compound; space group; functional; result
monoclinic PdHBr4; C2/c; r2SCAN+rVV10; "magnetisation μ0M 0.070 T; DOS spin polarization at EF 100 %"
trigonal Ba2Ni3; P-3m1; r2SCAN+rVV10; "magnetisation μ0M 0.037 T; DOS spin polarization at EF -40 %"
Y4Co2In5; P2/m; r2SCAN meta-GGA; "magnetisation μ0M 0.056 T; DOS spin polarization at EF -9 %"
orthorhombic EuRhH5; P2_12_12_1; r2SCAN meta-GGA; "magnetisation μ0M 1.19 T; DOS spin polarization at EF 99 %"
NaGaUCl6; P-31c; r2SCAN+U; magnetisation μ0M 0.086 T
rhombohedral Ba3U4N9; R-3m; r2SCAN meta-GGA; "magnetisation μ0M 0.13 T; DOS spin polarization at EF 100 %"
monoclinic Cs4Pa3Si4O17; C2/m; r2SCAN meta-GGA; "magnetisation μ0M 0.023 T; DOS spin polarization at EF 100 %"
tetragonal Fe6CoGe; P4/mmm; r2SCAN meta-GGA; "magnetisation μ0M 2.18 T; DOS spin polarization at EF -43 %"